Calculated properties

crystal	space group	system	theory	calculated VBM–CBM gap [eV]
YScIr	Pnma	(001) surface, 4.3 Å film	HSEsol	0.0
HfNiAs2	-	(100) slab, approximately 10 Å thick, indexed in the unit cell of the ordered structure	MS-B86bl	0.0
Cd5MgTe6	Cm, No. 8	(010) surface, 6.9 Å slab	HSE06	2.4
Sn3Ba2O8	C2/m, No. 12	-	HSE06	3.9
CaV2O6 (calcium metavanadate)	C2/c, No. 15	(010) surface, 9.8 Å slab	PBEsol	3.1
ordered Cs0.5Rb0.5LaO2	P-6m2, No. 187	(11-20) surface, 9.3 Å slab	HSE06	2.5
NbZrHf2N4	R-3m, No. 166	(11-20) surface, 4.7 Å slab	PBEsol+DMFT	0.0
Hf3Si2	P4/mbm, No. 127	(100) surface, 10.5 Å slab	HSE06	0.0
Bi6SeS5Te3	Cm, No. 8	-	PBEsol0	2.4
Ga2ZnCuLa	I-4m2, No. 119	(100) surface, 6.4 Å slab	r²SCAN	0.0
AlNiCoRu	I-4m2, No. 119	(100) surface, 3.6 Å slab	HSE06	0.0
RuCrNbTa	P4mm, No. 99	(110) surface, 4.4 Å slab	HSE06	0.0